DFT results

r2SCAN+rVV10 predicts that a WSTe/HfS2 heterobilayer (remark: unreliable, as it has next to no gap) has an interface binding energy of 16.8 meV/Å^2, an interlayer spacing of 3.62 angstrom and an interface dipole potential step of -0.634 eV. r2SCAN+rVV10 gives an In2Se3-oct/PtSe2 heterobilayer an interface binding energy of 14.0 meV/Å^2, an interlayer spacing of 3.44 angstrom and an interface dipole potential step of 0.0973 eV. r2SCAN+rVV10 gives a BiTeI/WSeS heterobilayer an interface binding energy of 13.5 meV/Å^2, an interlayer spacing of 3.52 angstrom and an interface dipole potential step of -0.0291 eV. r2SCAN+rVV10 predicts that a SnSe2/WSSe heterobilayer (remark: unreliable, as it has next to no gap) has an interface binding energy of 15.1 meV/Å^2, an interlayer spacing of 3.52 angstrom and an interface dipole potential step of 0.0438 eV. r2SCAN+rVV10 predicts that SnSe2 on GeS has an interface binding energy of 16.1 meV/Å^2, an interlayer spacing of 3.29 angstrom and an interface dipole potential step of 0.126 eV. r2SCAN+rVV10 predicts that a HfS3/HfSeS heterobilayer has an interface binding energy of 15.1 meV/Å^2, an interlayer spacing of 3.36 angstrom and an interface dipole potential step of -0.0750 eV. r2SCAN+rVV10 predicts that Mo0.25W0.75Te2 on WSTe has an interface binding energy of 17.7 meV/Å^2, an interlayer spacing of 3.95 angstrom and an interface dipole potential step of 0.0535 eV. r2SCAN+rVV10 predicts that a HfNCl/SnS2 heterobilayer has an interface binding energy of 12.6 meV/Å^2, an interlayer spacing of 3.37 angstrom and an interface dipole potential step of -0.0580 eV. r2SCAN+rVV10 predicts that a MgPSe3/ZrSSe heterobilayer has an interface binding energy of 12.9 meV/Å^2, an interlayer spacing of 3.48 angstrom and an interface dipole potential step of -0.124 eV. r2SCAN+rVV10 gives a SnSe2/HfNBr heterobilayer an interface binding energy of 13.0 meV/Å^2, an interlayer spacing of 3.57 angstrom and an interface dipole potential step of 0.0542 eV. r2SCAN+rVV10 gives Mo0.5W0.5S2 on WSeS an interface binding energy of 17.7 meV/Å^2, an interlayer spacing of 3.38 angstrom and an interface dipole potential step of 0.0165 eV. r2SCAN+rVV10 gives a SiH/BiOI heterobilayer an interface binding energy of 7.88 meV/Å^2, an interlayer spacing of 2.89 angstrom and an interface dipole potential step of 0.0246 eV. r2SCAN+rVV10 predicts that HfS2 on WSSe has an interface binding energy of 15.9 meV/Å^2, an interlayer spacing of 3.45 angstrom and an interface dipole potential step of 0.0765 eV. r2SCAN+rVV10 gives a WTeS/MoxW1−xSe2 (x = 0.5) heterobilayer an interface binding energy of 17.6 meV/Å^2, an interlayer spacing of 3.44 angstrom and an interface dipole potential step of 0.0401 eV. r2SCAN+rVV10 predicts that an In2Se3-oct/BiTeBr heterobilayer has an interface binding energy of 10.7 meV/Å^2, an interlayer spacing of 3.43 angstrom and an interface dipole potential step of 0.0442 eV. r2SCAN+rVV10 gives a SnS2/phosphorene heterobilayer (remark: unreliable, as it has next to no gap) an interface binding energy of 15.6 meV/Å^2, an interlayer spacing of 3.40 angstrom and an interface dipole potential step of 0.113 eV.